First-principles data

GeSi4C5 (I-4m2, No. 119), Al on the Ge site, sublattice concentration 1/5 by PBE → calculated widest gap near the Fermi level 1.349 eV, calculated gap between filled and empty levels 0.000 eV
CoNiAl2(110) surface (P4/mmm, No. 123), d_slab = 4.1 Å by LDA (remark: doubtful: it includes the strain energy of another functional's geometry) → surface energy 2.44 J/m²
3C-SiC, Ga on the Si site, sublattice concentration 1/27 by PBEsol (remark: doubtful: the moment doesn't fit the electron count, so bands are partly filled on this k-mesh) → calculated widest gap near the Fermi level 1.147 eV, calculated gap between filled and empty levels 0.000 eV [measured: undoped SiC (3C, F-43m): band gap = 2.39 eV]
SnSeTe (P3m1), sheet, 4 layers by PBE+D3(BJ) (remark: doubtful) → work function 5.00 eV
Ti2CrN3 (Immm, No. 71) by PBEsol → density of states within about 0.4 eV of the Fermi level 0.404 states/eV per atom, spin polarisation near the Fermi level -9.85 %, largest spin moment on one atom 1.756 μB
InScZnO4 (R3m), (11-20) surface, 3.4 Å film by PBEsol → ionization potential 6.02 eV
In2SeTe, 2D sheet by HSE06 → calculated band gap 1.88 eV
HgTe, (110) film, about 12 Å thick by HSE06@PBE → calculated band gap 0.99 eV
GaSc2Al3N6 (Amm2, No. 38), O on the N site (site 4 of 6), sublattice concentration 1/12 by SevenNet-0 (machine-learned potential) → substitution energy -2.33 eV
W3MoSi8(010) surface (Immm, No. 71), d_slab = 11.8 Å by PBE → density of states within about 0.2 eV of the Fermi level 0.483 states/eV per atom
WMoS3Te (P3m1, No. 156), neutral W-on-Mo antisite (site 2 of 2), 48-atom host supercell, chemical potentials taken from the elemental phases by PBE (remark: doubtful: it includes the strain energy of another functional's geometry) → defect formation energy 0.03 eV
MgZn2SeTe2 (Imm2), (010) surface, 8.6 Å film by HSE06@PBE → ionization potential 5.88 eV
SrSi2, (001)-oriented film, t ≈ 8 Å, outermost Si atoms replaced with Pb by LDA → work function 3.89 eV
WGeSi, (100)-oriented film, t ≈ 8 Å, outermost Ge atoms replaced with V by PBE → work function 4.46 eV
InBr (Cmcm, No. 63), 2D sheet, thickness 1 layer by PBE0@PBE → electron affinity 1.92 eV
Si3Ge (P-4m2) by GFN1-xTB (tight binding) → highest zone-centre vibration of the computed cell 435.9 cm⁻¹, energy of mixing from Ge and Si in the Fd-3m structure -71.82 meV/atom
HfPtS2Te2 (Pm, No. 6), 2D sheet, thickness 1 layer by rev-vdW-DF2 → density of states within about 0.2 eV of the Fermi level 0.313 states/eV per atom
4Hb-TaSe2, 2D sheet, thickness 1 layer by PBE+D3(BJ) → density of states within about 0.2 eV of the Fermi level 0.609 states/eV per atom
Al2Se3 (R3, No. 146), P on the Se site (site 2 of 4), sublattice concentration 1/24 by PBEsol → substitution energy 0.85 eV
TaRuNiAl (P4mm), (110) surface, 8.6 Å film by PBEsol → density of states within about 0.2 eV of the Fermi level 0.756 states/eV per atom
Sb2Se2Te (R-3m, No. 166), 2D sheet, 2 layers thick by HSEsol → calculated smallest direct gap 0.717 eV
Th8Cd3Cu (P422) by PBEsol → volume 27.3 Å³ per atom
Cd3ZnS2Se2 (Cmm2, No. 35) by PBEsol → energy of formation -0.62 eV per atom
NiAs-type PtBi, neutral Pt-on-Bi antisite, 32 atoms per supercell by LDA → mean outward shift of the defect site's first shell of neighbours -0.106 Å, largest shift of a host atom 0.112 Å